Simulation summary

Crystal, Space group, Theory, Result
Ba2CaB6O12, "R-3, #148", r2SCAN meta-GGA, energy of formation -2.92 eV/atom
In3AlO6, "R-3, #148", "the study of doping limits (r²SCAN, against HSE06's band edges)", p-type doping limit above the valence-band top 0.95 eV; n-type doping limit below the conduction-band bottom -1.38 eV